Calculated properties

Calculations on a neutral silicon vacancy defect (Vac_{Si}) (site 1 of 10) in monoclinic SnGeSi₁₀ (Cm) (cell size N_atoms = 36) with vdW-DF-cx yield a calculated energy separation between the highest filled and lowest empty states of 0.000 eV.